First-principles data

Task: estimate the r²SCAN shifted to the HSE06 gap result for CeMgSbN (P4/nmm).
Answer: calculated onset above band gap 0.04 eV, onset of direct absorption at 10 per μm 1.10 eV, direct absorption at 589 nm 41 per μm and efficiency of an ideal solar cell 0.5 μm thick by direct absorption 24.3 %

Task: estimate the r²SCAN+rVV10 result for Tl3AsSe4 (Pnma).
Answer: electron effective mass 1.00 m_e

Q: What does r²SCAN+rVV10 give for C6H16CdN2O11 (C2/c)?
A: The elastic constant (C44) is 13.7 GPa, the elastic constant (C55) is 12.1 GPa, the elastic constant (C66) is 7.0 GPa, the elastic constant (C15) is -4.4 GPa, the elastic constant (C25) is -10.2 GPa and the elastic constant (C35) is -8.6 GPa.

Q: What does DFT-r2SCAN give for Sr2Zr7O16 (R-3)?
A: The field gradient Vzz (Sr) is -3.74 ×10²¹ V/m², the field gradient's asymmetry (Sr) is 0.00, the quadrupole coupling size (Sr) is 27.6 MHz and the highest NQR line (Sr) is 4.60 MHz.